Calculated properties

4H-SiC (space group P63mc), Mo on Si's site, on the quasi-cubic site of Si, net spin 1 μB at charge +1 and 2 μB at charge 0
functional: HISS
remark: such barriers missed their lab check, and real ones can be far lower
Marcus hole-capture barrier, q = 0: 0.58 eV

gaseous WOCl3(NHMe2), name: trichloro(dimethylamine)oxotungsten
functional: ωB97M-V//ωB97X-D3(BJ)
remark: not checked against measurements; a ground state's spin is unsure
EA_ad: 1.67 eV

gas-phase reaction Zr(NHtBu)4 → Zr(NHtBu)3 + NHtBu
functional: a collision-limit estimate on PBE0-D3(BJ)
remark: not checked against measurements
upper-limit estimate of log10(k_∞ / s⁻¹) at T = 200 °C: -20.9
upper-limit estimate of log10(k_∞ / s⁻¹) at T = 300 °C: -13.6
upper-limit estimate of log10(k_∞ / s⁻¹) at T = 400 °C: -8.5

H abstraction from HCOOH* by Me-amd* yielding HCOO* and HMe-amd* on the (111) surface of copper, HMe-amd: N,N'-dimethylacetamidine, Me-amd: N,N'-dimethylacetamidinate
functional: harmonic transition-state theory on RPBE//rev-vdW-DF2
log10 of the forward rate constant in s⁻¹ at 200 °C, per site at unit coverages: 9.3
log10 of the forward rate constant in s⁻¹ at 300 °C, per site at unit coverages: 9.7
log10 of the forward rate constant in s⁻¹ at 400 °C, per site at unit coverages: 9.9
lg(k_rev/s⁻¹) at 300 °C, site-normalised, unit coverages: 6.6

S substituting for Al at the coincidence interface of Al3Sc(111) with Si-terminated 3C-SiC(111), one solute per 1.16 nm² of interface, lattice-matched at 4:13 surface cells with a 13.9° twist, mismatch strain of 4.1% and 4.1% taken up by SiC
functional: r2SCAN
remark: not checked against measurements; an idealized interface, with no sites tried inside the SiC
impurity segregation energy at the most favourable site with respect to a substitutional lattice site in bulk Al3Sc (negative = exothermic): -1.84 eV

cobalt at the Σ7 (321)[-111] symmetric tilt grain boundary in body-centered cubic tungsten, on a W site at a distance of 2.1 Å from the grain boundary plane, 1 solute atom per 0.94 nm² of boundary
functional: r2SCAN
remark: this method missed its lab check
energy change on moving the solute from a substitutional site in bulk W to the segregation site: -0.41 eV

gas-phase reaction GeMe3(NEtMe) → GeMe3(NHMe) + C2H4
functional: CCSD(T)//PBE0-D3(BJ)
remark: not checked against measurements
ΔH‡_298K for a single step: 257.5 kJ mol⁻¹

the aqueous cleavage of the Si-N bond of Si(NHSiH3)2(OH)-NHSiH3 (a cluster model of silicon nitride) by F⁻, 3 further explicit waters, etchant at 1 mol/L, associative path
functional: ωB97M-V/C-PCM//B3LYP-D4
remark: this method missed its lab check
reactant-complex free energy at 25 °C, referenced to the free reactants: 20.9 kJ mol⁻¹
G_rel of the 1st TS (forming Si–F bond, 25 °C, zero at separated reactants): 48.9 kJ mol⁻¹
ΔG(INT1, adduct) at 25 °C relative to separated reactants: 25.0 kJ mol⁻¹
ΔG(separated reactants → adduct Int2) at 25 °C: 64.8 kJ mol⁻¹
ΔG of the product complex vs. separated reactants (25 °C): 7.6 kJ mol⁻¹